Relaxed structures from a DFT study of an α-In2Se3-type monolayer of In2Se2Te (Se-In-Se-In-Te from the bottom)

They can include metastable forms, forms that only their symmetry keeps from distorting, and reference structures, such as a clean host or a free molecule. Many lattices were held, and may come from another functional.

A free-standing sheet (2 In, 2 Se and 1 Te atoms), relaxed in r2SCAN+rVV10 with the lattice free:
5
Lattice="3.5892 -2.0722 0 3.5892 2.0722 0 0 0 21" pbc="T T F"
Se 0 0 7.063
In 2.393 0 8.242
Se 2.393 0 10.76
In 4.786 0 12.405
Te 0 0 13.937

A free-standing sheet (2 In, 2 Se and 1 Te atoms), relaxed in r2SCAN+rVV10:
5
Lattice="3.5892 -2.0722 0 3.5892 2.0722 0 0 0 21" pbc="T T F"
Se 5.743 0 7.381
In 0.957 0 8.617
Se 3.35 0 10.445
In 5.743 0 12.268
Te 0.957 0 13.789

A free-standing sheet (2 In, 2 Se and 1 Te atoms), relaxed in r2SCAN+rVV10:
5
Lattice="3.5892 -2.0722 0 3.5892 2.0722 0 0 0 21" pbc="T T F"
Se 5.264 0.829 7.068
In 4.068 -1.244 8.332
Se 2.871 0.829 9.981
In 2.871 0.829 12.492
Te 5.264 0.829 13.944

A free-standing sheet (2 In, 2 Se and 1 Te atoms), relaxed in r2SCAN+rVV10:
5
Lattice="3.5892 -2.0722 0 3.5892 2.0722 0 0 0 21" pbc="T T F"
Se 0.001 0 7.081
In 2.394 0 8.261
Se 2.392 0 10.779
In 4.785 0 12.424
Te 0 0 13.956

A free-standing sheet (2 In, 2 Se and 1 Te atoms), relaxed in r2SCAN+rVV10 with the lattice free:
5
Lattice="3.4816 -2.0101 0 3.4816 2.0101 0 0 0 21" pbc="T T F"
Se 5.571 0 7.293
In 0.928 0 8.589
Se 3.249 0 10.468
In 5.571 0 12.247
Te 0.928 0 13.902

A free-standing sheet (2 In, 2 Se and 1 Te atoms), relaxed in r2SCAN+rVV10 with the lattice free:
5
Lattice="3.6008 -2.1067 0 3.519 1.9682 0 0 0 21" pbc="T T F"
Se 5.736 -0.157 7.28
In 0.987 -0.158 8.542
Se 2.932 0.211 10.443
In 5.875 -0.117 12.349
Te 1.083 -0.102 13.885

A free-standing sheet (2 In, 2 Se and 1 Te atoms), relaxed in r2SCAN+rVV10 with the lattice free:
5
Lattice="3.5747 -2.0338 0 3.5747 2.0338 0 0 0 21" pbc="T T F"
Se 5.948 0 7.26
In 1.137 0 8.502
Se 2.849 0 10.493
In 5.792 0 12.351
Te 0.956 0 13.894

A free-standing sheet (2 In, 2 Se and 1 Te atoms), relaxed in r2SCAN+rVV10 with the lattice free:
5
Lattice="3.592 -2.0738 0 3.592 2.0738 0 0 0 21" pbc="T T F"
Se 2.874 0 7.065
In 5.268 0 8.242
Se 5.268 0 10.761
In 2.874 0 12.405
Te 0.479 0 13.935

A free-standing sheet (2 In, 2 Se and 1 Te atoms), relaxed in r2SCAN+rVV10 with the lattice free:
5
Lattice="3.5917 -2.0737 0 3.5917 2.0737 0 0 0 21" pbc="T T F"
Se 5.268 0.829 7.224
In 4.071 -1.244 8.487
Se 2.873 0.829 10.136
In 2.873 0.829 12.647
Te 5.268 0.829 14.097

A free-standing sheet (2 In, 2 Se and 1 Te atoms), relaxed in r2SCAN+rVV10 while held at one point of the path of reversal:
5
Lattice="3.5892 -2.0722 0 3.5892 2.0722 0 0 0 21" pbc="T T F"
Se 5.743 0 7.382
In 0.957 0 8.622
Se 3.35 0 10.43
In 5.743 0 12.274
Te 0.957 0 13.791

A free-standing sheet (2 In, 2 Se and 1 Te atoms), relaxed in r2SCAN+rVV10 while held at one point of the path of reversal:
5
Lattice="3.5892 -2.0722 0 3.5892 2.0722 0 0 0 21" pbc="T T F"
Se 5.894 0.065 7.223
In 1.079 0.037 8.446
Se 2.88 0.113 10.387
In 5.868 -0.088 12.271
Te 1.028 -0.127 13.79

A free-standing sheet (2 In, 2 Se and 1 Te atoms), relaxed in r2SCAN:
5
Lattice="3.6105 -2.0845 0 3.6105 2.0845 0 0 0 21" pbc="T T F"
Se 5.777 0 7.385
In 0.963 0 8.611
Se 3.37 0 10.444
In 5.777 0 12.275
Te 0.963 0 13.785

A free-standing sheet (2 In, 2 Se and 1 Te atoms), relaxed in r2SCAN:
5
Lattice="3.6105 -2.0845 0 3.6105 2.0845 0 0 0 21" pbc="T T F"
Se 5.294 0.831 7.075
In 4.09 -1.255 8.33
Se 2.887 0.832 9.981
In 2.891 0.839 12.496
Te 5.297 0.838 13.937

A free-standing sheet (2 In, 2 Se and 1 Te atoms), relaxed in r2SCAN:
5
Lattice="3.6105 -2.0845 0 3.6105 2.0845 0 0 0 21" pbc="T T F"
Se 7.216 0 7.087
In 2.402 0 8.257
Se 2.408 0 10.779
In 4.819 0 12.427
Te 0.004 0 13.95

A free-standing sheet (2 In, 2 Se and 1 Te atoms), relaxed in r2SCAN:
5
Lattice="3.6105 -2.0845 0 3.6105 2.0845 0 0 0 21" pbc="T T F"
Se 2.888 0 7.07
In 5.295 0 8.237
Se 5.295 0 10.761
In 2.888 0 12.409
Te 0.481 0 13.931

A free-standing sheet (2 In, 2 Se and 1 Te atoms), relaxed in r2SCAN with the lattice free:
5
Lattice="3.499 -2.0201 0 3.499 2.0201 0 0 0 21" pbc="T T F"
Se 5.598 0 7.296
In 0.933 0 8.583
Se 3.266 0 10.469
In 5.598 0 12.252
Te 0.933 0 13.9

A free-standing sheet (2 In, 2 Se and 1 Te atoms), relaxed in r2SCAN with the lattice free:
5
Lattice="3.611 -2.0847 0 3.611 2.0847 0 0 0 21" pbc="T T F"
Se 7.219 0 7.088
In 2.403 0 8.257
Se 2.409 0 10.779
In 4.818 0 12.427
Te 0.003 0 13.949

A free-standing sheet (2 In, 2 Se and 1 Te atoms), relaxed in r2SCAN with the lattice free:
5
Lattice="3.613 -2.086 0 3.613 2.086 0 0 0 21" pbc="T T F"
Se 2.89 0 7.072
In 5.299 0 8.237
Se 5.299 0 10.762
In 2.89 0 12.408
Te 0.482 0 13.929

A free-standing sheet (2 In, 2 Se and 1 Te atoms), relaxed in r2SCAN with the lattice free:
5
Lattice="3.613 -2.0859 0 3.613 2.0859 0 0 0 21" pbc="T T F"
Se 5.299 0.834 7.231
In 4.095 -1.252 8.485
Se 2.89 0.834 10.135
In 2.89 0.834 12.651
Te 5.299 0.834 14.09

A free-standing sheet (2 In, 2 Se and 1 Te atoms), relaxed in r2SCAN while held at one point of the path of reversal:
5
Lattice="3.6105 -2.0845 0 3.6105 2.0845 0 0 0 21" pbc="T T F"
Se 5.777 0 7.386
In 0.963 0 8.616
Se 3.37 0 10.43
In 5.777 0 12.281
Te 0.963 0 13.787

A free-standing sheet (2 In, 2 Se and 1 Te atoms), relaxed in r2SCAN while held at one point of the path of reversal:
5
Lattice="3.6105 -2.0845 0 3.6105 2.0845 0 0 0 21" pbc="T T F"
Se 5.983 0.132 7.203
In 1.134 0.109 8.411
Se 2.855 0.13 10.395
In 5.872 -0.16 12.306
Te 1.005 -0.211 13.81

A free-standing sheet (2 In, 2 Se and 1 Te atoms), relaxed in PBEsol with the lattice free:
5
Lattice="3.5773 -2.0654 0 3.5773 2.0654 0 0 0 21" pbc="T T F"
Se 0 0 7.158
In 2.385 0 8.34
Se 2.385 0 10.87
In 4.77 0 12.478
Te 0 0 14.025

A free-standing sheet (2 In, 2 Se and 1 Te atoms), relaxed in PBEsol:
5
Lattice="3.5773 -2.0654 0 3.5773 2.0654 0 0 0 21" pbc="T T F"
Se 5.724 0 7.39
In 0.954 0 8.631
Se 3.339 0 10.466
In 5.724 0 12.208
Te 0.954 0 13.805

A free-standing sheet (2 In, 2 Se and 1 Te atoms), relaxed in PBEsol:
5
Lattice="3.5773 -2.0654 0 3.5773 2.0654 0 0 0 21" pbc="T T F"
Se 3.577 2.065 7.073
In 2.385 0 8.254
Se 2.385 -0.001 10.785
In 4.77 0 12.393
Te 3.578 -2.064 13.939

A free-standing sheet (2 In, 2 Se and 1 Te atoms), relaxed in PBEsol:
5
Lattice="3.5773 -2.0654 0 3.5773 2.0654 0 0 0 21" pbc="T T F"
Se 5.247 0.825 7.074
In 4.054 -1.241 8.346
Se 2.861 0.825 9.965
In 2.863 0.828 12.482
Te 5.247 0.828 13.938

A free-standing sheet (2 In, 2 Se and 1 Te atoms), relaxed in PBEsol:
5
Lattice="3.5773 -2.0654 0 3.5773 2.0654 0 0 0 21" pbc="T T F"
Se 5.943 0 7.306
In 1.138 0 8.53
Se 2.872 0 10.498
In 5.784 0 12.32
Te 0.957 0 13.845

A free-standing sheet (2 In, 2 Se and 1 Te atoms), relaxed in PBEsol:
5
Lattice="3.5773 -2.0654 0 3.5773 2.0654 0 0 0 21" pbc="T T F"
Se 2.862 0 7.068
In 5.247 0 8.247
Se 5.247 0 10.78
In 2.862 0 12.387
Te 0.477 0 13.932

A free-standing sheet (2 In, 2 Se and 1 Te atoms), relaxed in PBEsol with the lattice free:
5
Lattice="3.4635 -1.9997 0 3.4635 1.9997 0 0 0 21" pbc="T T F"
Se 5.542 0 7.297
In 0.924 0 8.604
Se 3.233 0 10.468
In 5.542 0 12.236
Te 0.924 0 13.896

A free-standing sheet (2 In, 2 Se and 1 Te atoms), relaxed in PBEsol with the lattice free:
5
Lattice="3.5867 -2.0971 0 3.5021 1.9549 0 0 0 21" pbc="T T F"
Se 5.724 -0.177 7.29
In 0.992 -0.172 8.561
Se 2.931 0.186 10.453
In 5.834 -0.093 12.324
Te 1.06 -0.077 13.871

A free-standing sheet (2 In, 2 Se and 1 Te atoms), relaxed in PBEsol with the lattice free:
5
Lattice="3.5563 -2.0116 0 3.5563 2.0116 0 0 0 21" pbc="T T F"
Se 5.807 0 7.288
In 1.026 0 8.556
Se 2.9 0 10.459
In 5.84 0 12.317
Te 1.023 0 13.88

A free-standing sheet (2 In, 2 Se and 1 Te atoms), relaxed in PBEsol with the lattice free:
5
Lattice="3.5809 -2.0674 0 3.5809 2.0674 0 0 0 21" pbc="T T F"
Se 2.865 0 7.071
In 5.252 0 8.248
Se 5.252 0 10.78
In 2.865 0 12.386
Te 0.477 0 13.929

A free-standing sheet (2 In, 2 Se and 1 Te atoms), relaxed in PBEsol with the lattice free:
5
Lattice="3.5831 -2.0687 0 3.5831 2.0687 0 0 0 21" pbc="T T F"
Se 5.255 0.827 7.234
In 4.061 -1.241 8.503
Se 2.866 0.827 10.121
In 2.866 0.827 12.638
Te 5.255 0.827 14.09

A free-standing sheet (2 In, 2 Se and 1 Te atoms), relaxed in PBEsol while held at one point of the path of reversal:
5
Lattice="3.5773 -2.0654 0 3.5773 2.0654 0 0 0 21" pbc="T T F"
Se 5.724 0 7.399
In 0.954 0 8.65
Se 3.339 0 10.418
In 5.724 0 12.224
Te 0.954 0 13.809

A free-standing sheet (2 In, 2 Se and 1 Te atoms), relaxed in PBEsol while held at one point of the path of reversal:
5
Lattice="3.5773 -2.0654 0 3.5773 2.0654 0 0 0 21" pbc="T T F"
Se 5.846 0.027 7.249
In 1.047 -0.005 8.482
Se 2.902 0.11 10.384
In 5.86 -0.049 12.244
Te 1.038 -0.083 13.764

A free-standing sheet (2 In, 2 Se and 1 Te atoms), relaxed in LDA with the lattice free:
5
Lattice="3.5423 -2.0452 0 3.5423 2.0452 0 0 0 21" pbc="T T F"
Se 0 0 7.181
In 2.362 0 8.356
Se 2.362 0 10.868
In 4.723 0 12.462
Te 0 0 14.004

A free-standing sheet (2 In, 2 Se and 1 Te atoms), relaxed in LDA:
5
Lattice="3.5423 -2.0452 0 3.5423 2.0452 0 0 0 21" pbc="T T F"
Se 5.668 0 7.413
In 0.945 0 8.647
Se 3.306 0 10.465
In 5.668 0 12.193
Te 0.945 0 13.783

A free-standing sheet (2 In, 2 Se and 1 Te atoms), relaxed in LDA:
5
Lattice="3.5423 -2.0452 0 3.5423 2.0452 0 0 0 21" pbc="T T F"
Se 3.541 -2.045 7.094
In 2.361 0 8.269
Se 2.362 -0.001 10.781
In 4.724 0 12.376
Te 0.001 0.001 13.918

A free-standing sheet (2 In, 2 Se and 1 Te atoms), relaxed in LDA:
5
Lattice="3.5423 -2.0452 0 3.5423 2.0452 0 0 0 21" pbc="T T F"
Se 5.194 0.815 7.096
In 4.013 -1.231 8.362
Se 2.832 0.816 9.968
In 2.836 0.823 12.468
Te 5.197 0.822 13.916

A free-standing sheet (2 In, 2 Se and 1 Te atoms), relaxed in LDA:
5
Lattice="3.5423 -2.0452 0 3.5423 2.0452 0 0 0 21" pbc="T T F"
Se 5.832 0 7.346
In 1.078 0 8.567
Se 2.875 0 10.48
In 5.761 0 12.294
Te 0.984 0 13.813

A free-standing sheet (2 In, 2 Se and 1 Te atoms), relaxed in LDA:
5
Lattice="3.5423 -2.0452 0 3.5423 2.0452 0 0 0 21" pbc="T T F"
Se 2.834 0 7.089
In 5.195 0 8.262
Se 5.195 0 10.776
In 2.834 0 12.37
Te 0.472 0 13.911

A free-standing sheet (2 In, 2 Se and 1 Te atoms), relaxed in LDA with the lattice free:
5
Lattice="3.4241 -1.9769 0 3.4241 1.9769 0 0 0 21" pbc="T T F"
Se 5.479 0 7.31
In 0.913 0 8.615
Se 3.196 0 10.472
In 5.479 0 12.212
Te 0.913 0 13.891

A free-standing sheet (2 In, 2 Se and 1 Te atoms), relaxed in LDA with the lattice free:
5
Lattice="3.5439 -2.0704 0 3.4676 1.9381 0 0 0 21" pbc="T T F"
Se 5.663 -0.167 7.317
In 0.983 -0.16 8.583
Se 2.924 0.169 10.455
In 5.756 -0.082 12.296
Te 1.035 -0.069 13.85

A free-standing sheet (2 In, 2 Se and 1 Te atoms), relaxed in LDA with the lattice free:
5
Lattice="3.4706 -2.0339 0 3.4191 1.9473 0 0 0 21" pbc="T T F"
Se 5.581 -0.125 7.307
In 0.994 -0.113 8.597
Se 3.014 0.108 10.478
In 5.551 -0.042 12.238
Te 0.936 -0.03 13.88

A free-standing sheet (2 In, 2 Se and 1 Te atoms), relaxed in LDA with the lattice free:
5
Lattice="3.5208 -1.9776 0 3.5208 1.9776 0 0 0 21" pbc="T T F"
Se 5.702 0 7.316
In 0.976 0 8.59
Se 2.928 0 10.447
In 5.801 0 12.281
Te 1.023 0 13.866

A free-standing sheet (2 In, 2 Se and 1 Te atoms), relaxed in LDA with the lattice free:
5
Lattice="3.5457 -2.0471 0 3.5457 2.0471 0 0 0 21" pbc="T T F"
Se 2.837 0 7.092
In 5.2 0 8.262
Se 5.2 0 10.777
In 2.837 0 12.369
Te 0.473 0 13.908

A free-standing sheet (2 In, 2 Se and 1 Te atoms), relaxed in LDA with the lattice free:
5
Lattice="3.5487 -2.0488 0 3.5487 2.0488 0 0 0 21" pbc="T T F"
Se 5.205 0.82 7.257
In 4.022 -1.229 8.52
Se 2.839 0.82 10.124
In 2.839 0.82 12.623
Te 5.205 0.82 14.068

A free-standing sheet (2 In, 2 Se and 1 Te atoms), relaxed in LDA while held at one point of the path of reversal:
5
Lattice="3.5423 -2.0452 0 3.5423 2.0452 0 0 0 21" pbc="T T F"
Se 5.668 0 7.42
In 0.945 0 8.667
Se 3.306 0 10.417
In 5.668 0 12.209
Te 0.945 0 13.787

A free-standing sheet (2 In, 2 Se and 1 Te atoms), relaxed in LDA while held at one point of the path of reversal:
5
Lattice="3.5423 -2.0452 0 3.5423 2.0452 0 0 0 21" pbc="T T F"
Se 5.775 0.013 7.279
In 1.026 -0.019 8.507
Se 2.896 0.107 10.381
In 5.803 -0.036 12.219
Te 1.031 -0.065 13.734

A free-standing sheet (2 In, 2 Se and 1 Te atoms), loosely relaxed in r2SCAN+rVV10:
5
Lattice="3.5892 -2.0722 0 3.5892 2.0722 0 0 0 21" pbc="T T F"
Se 2.82 -0.021 7.057
In 5.212 -0.023 8.236
Se 5.22 0.009 10.754
In 2.826 0.015 12.403
Te 0.433 0.015 13.933

A free-standing sheet (6 In, 6 Se and 3 Te atoms), loosely relaxed in r2SCAN+rVV10:
15
Lattice="10.7676 -6.2167 0 3.5892 2.0722 0 0 0 21" pbc="T T F"
Se 12.862 -4.379 7.118
Se 9.071 -2.356 7.101
Se 5.462 -0.31 7.226
In 7.953 -4.475 8.216
In 4.297 -2.387 8.345
In 0.875 -0.217 8.525
Se 2.941 0.262 10.294
Se 10.635 -3.569 10.368
Se 7.213 -1.49 10.553
In 12.693 -4.157 12.115
In 9.408 -1.961 12.286
In 6.228 0.253 12.397
Te 0.809 -0.036 13.594
Te 8.288 -4.057 13.767
Te 4.972 -1.835 13.91
